| Formula | System | Method | Remark | XPS chemical shift ΔEb of the Ga 2p level relative to its mean in the defect-free film [eV] |
|---|---|---|---|---|
| amorphous InGaZnO4 of low density (4.75 g/cm³) | Ga atom (neighbours O at 1.81, 1.87, 1.90 and 1.93 Å; nearest metal Zn at 2.94 Å; 3.75 Å from the defect) at an O vacancy (charge +2; the missing O was bonded to 1 In and 2 Ga; nearest metals In at 2.0 Å, Ga at 2.7 Å, Ga at 3.0 Å, Ga at 3.2 Å and Ga at 3.7 Å) | LAK ΔSCF on r2SCAN geometries | not checked against measurements; a learned potential made the glass; includes a lasting rearrangement of the glass; without the cell's charged background, about 0.2 eV higher per unit of positive charge | 0.04 |